Calculated properties

| formula | symmetry | theory | result |
|---|---|---|---|
| Sb4O4TeS | Cmmm, no. 65 | r2SCAN+rVV10 | volume 17.2 Å³/atom |
| KCsS | F-43m, no. 216 | HSE06 | calculated band gap 2.92 eV |